Computed values

Task: estimate the r²SCAN result for an extra Ar atom in amorphous WSi2 (in one cell, at the most stable site, with nearby atoms W 2.51, Si 2.82, Si 2.87 Å away) (remark: a most stable site has a host atom moved to another place, and a lower one may have been missed; a learned potential made the glass).
Answer: vibration frequency of the softest of the three argon modes in a static host 192 1/cm, middle of the three Ar normal-mode frequencies in a rigid host 212 1/cm and highest of the three local vibrational mode (LVM) frequencies of Ar in the frozen host 262 1/cm

Q: What does r²SCAN give for an extra Ar atom in amorphous WN (in one cell, at the most stable site, with nearby atoms W 2.54, N 2.64, N 2.68, N 2.69, W 3.02, W 3.19 Å away) (remark: a most stable site has a host atom moved to another place, and a lower one may have been missed; a learned potential made the glass)?
A: The vibration frequency of the softest of the three argon modes in a static host is 127 1/cm, the middle of the three Ar normal-mode frequencies in a rigid host is 186 1/cm and the highest of the three local vibrational mode (LVM) frequencies of Ar in the frozen host is 272 1/cm.